1. C1 Ge1 [Pm], uniaxially strained by +1% along [100]: PBE longest distance from Ge to its first shell of neighbours 2.231 Å
2. half-Heusler TiPtGe [F-43m], -0.5% biaxial strain in the (111) plane: PET-MAD-S 1.6 (machine-learned potential) (remark: without LO-TO splitting) highest zone-center phonon frequency 253 cm⁻¹
3. L1₂-ordered Pt₃Ag, (110) plane strained biaxially by +1%: PET-OMat-S (machine-learned potential) energy relative to the unstrained cell 2.839 meV/atom, mean in-plane stress, positive in tension 2.857 GPa
4. Re1 S4 W1 [Cm], (100) plane strained biaxially by +3%: PBEsol (remark: doubtful: the average over energy may be far from the value at the Fermi level itself, and can even change the other way) density of states within about 0.2 eV of the Fermi level 0.475 states/eV per atom
5. Pb2SnGe [P-4m2]: LAK volume 38.4 Å³ per atom
6. WCrP4 [Cm], on the lattice of WReP4: PBE mean distance to the nearest neighbour 2.290 Å, mean distance from the Cr site to its 7 nearest neighbours 2.447 Å
7. theta-Ni₂Si: PBEsol formation energy -0.57 eV per atom [experimental value: Ni2Si (anti-PbCl2 type, low-temperature form, Pnma): formation enthalpy -132 kJ/mol (298 K)]
8. As1 I3, sheet: PBE calculated smallest direct gap 2.319 eV
9. Au1 Co3 [Pm3̄m], uniaxially strained by +4.5% along [111]: PBEsol volume 12.5 Å³ per atom
10. Sr2TiNbO6 [P4/mmm], -2.4% uniaxial strain along [001]: PBEsol lattice constant a 3.983 Å, lattice constant c 7.726 Å, density 5.581 g/cm³, mean distance to the nearest neighbour 2.105 Å, shortest distance from Nb to its first shell of neighbours 1.950 Å, longest distance from Nb to its first shell of neighbours 1.992 Å
11. Br1 Cl1 Li1 Na1 [R3m], uniaxially strained by -2.25% along [0001], zero transverse strain: GW (G₀W₀@PBE) calculated smallest direct gap 7.142 eV
12. TaW2ReS8 [P-6m2]: PBE density of states within about 0.4 eV of the Fermi level 0.364 states/eV per atom, spin polarisation near the Fermi level 13.59 %, largest spin moment on one atom 0.500 μB
13. Ge8 S1 Se7 [Cm], uniaxially strained by -1.5% along [010]: GLLB-SC mean electron effective mass 0.26 electron masses
14. rocksalt InAs, +1.6% (111) biaxial strain, out-of-plane dimension fixed: GFN1-xTB (tight binding) lowest optical phonon at the zone centre (negative if imaginary) 190.5 cm⁻¹
15. Co4 Mo1 Nb1 [F4̄3m]: PBEsol volume 11.9 Å³ per atom
16. Cu1 N2 Rb1 Sc1 [P4̄m2], shear strain of +3.6% between the [100] and [001] directions: MACE-MPA-0 (machine-learned potential) energy relative to the unstrained cell 0.459 meV/atom, shear stress 0.201 GPa